{"formula": "WS2", "case": "sheet, two layers, parallel, S over W", "xc": "SCAN", "remark": "doubtful", "electron affinity (EA) [eV]": 4.02}
{"formula": "GeBi2Te4", "case": "sheet", "xc": "DFT-LDA", "electron affinity (EA) [eV]": 4.48}
{"formula": "MoTe2", "case": "sheet, 180°-twisted bilayer, Te-on-Te stacking", "xc": "optB86b-vdW", "electron affinity (EA) [eV]": 3.96}
{"formula": "InGaTe2", "case": "sheet, bilayer, 180° twist, Te on top of In", "xc": "PBE+D3(BJ)", "remark": "doubtful", "electron affinity (EA) [eV]": 4.25}
{"formula": "BiSbTe3", "case": "sheet, bilayer, 0° twist, Te atop Te", "xc": "PBE+D3(BJ)", "electron affinity (EA) [eV]": 4.27}
{"formula": "BiSbSe2Te", "case": "sheet, bilayer, 0° twist, Se atop Se", "xc": "PBE+D3(BJ)", "electron affinity (EA) [eV]": 4.69}
{"formula": "MoS2", "case": "sheet, two layers, parallel, S over a hollow", "xc": "HSE", "remark": "doubtful", "electron affinity (EA) [eV]": 4.00}
{"formula": "PtSe2", "case": "sheet, parallel-stacked bilayer, Se on top of Pt", "xc": "HSEsol", "electron affinity (EA) [eV]": 4.52}
{"formula": "Bi2Te3", "case": "sheet, bilayer, parallel stacking, Te above subsurface Te", "xc": "HSE06@PBE", "electron affinity (EA) [eV]": 4.22}
{"formula": "WSeTe", "case": "sheet, bilayer, 180° twist, Te on top of W", "xc": "rev-vdW-DF2", "remark": "doubtful", "electron affinity (EA) [eV]": 4.68}
{"formula": "GeBrI", "case": "sheet, parallel-stacked bilayer, I on top of Ge", "xc": "rev-vdW-DF2", "remark": "doubtful", "electron affinity (EA) [eV]": 4.69}
{"formula": "HfSe2", "case": "sheet, two layers, turned 180°, Se over Hf", "xc": "revTPSS", "remark": "doubtful", "electron affinity (EA) [eV]": 5.13}
{"formula": "SnS2", "case": "sheet, parallel-stacked bilayer, S on top of Sn", "xc": "r²SCAN+D3(BJ)", "electron affinity (EA) [eV]": 5.39}
{"formula": "GaS", "case": "sheet, parallel-stacked bilayer, S on top of Ga", "xc": "revPBE+D3(BJ)", "electron affinity (EA) [eV]": 3.61}
{"formula": "WSSe", "case": "sheet, bilayer, parallel stacking, S above a hollow site", "xc": "rSCAN", "remark": "doubtful", "electron affinity (EA) [eV]": 3.38}
{"formula": "SbNbC2", "case": "sheet", "xc": "DFT-LDA", "remark": "doubtful", "electron affinity (EA) [eV]": 5.32}
{"formula": "InSe", "case": "sheet, 2L, θ = 180°, Se-over-hollow registry", "xc": "DFT-LDA", "electron affinity (EA) [eV]": 4.75}
{"formula": "InGaS2", "case": "sheet, bilayer, 180° twist, S on top of In", "xc": "rVV10", "remark": "doubtful", "electron affinity (EA) [eV]": 5.05}
{"formula": "Bi2S3", "case": "sheet, bilayer, parallel stacking, S above subsurface S", "xc": "SCAN", "electron affinity (EA) [eV]": 5.32}
{"formula": "In2SeS", "case": "sheet, two layers, turned 180°, S over Se", "xc": "PBEsol+D3(BJ)", "remark": "doubtful", "electron affinity (EA) [eV]": 4.27}
{"formula": "MoSe2", "case": "sheet, bilayer, 0° twist, Se atop Se", "xc": "GGA-PBE", "electron affinity (EA) [eV]": 3.89}
{"formula": "BiSbS3", "case": "sheet, parallel-stacked bilayer, S on top of Bi", "xc": "DFT-LDA", "remark": "doubtful", "electron affinity (EA) [eV]": 5.35}
{"formula": "CdInAlS4", "case": "sheet", "xc": "RPBE+D3", "remark": "doubtful", "electron affinity (EA) [eV]": 3.91}
{"formula": "Cd2AsI", "case": "sheet, parallel-stacked bilayer, I on top of As", "xc": "rSCAN", "electron affinity (EA) [eV]": 4.01}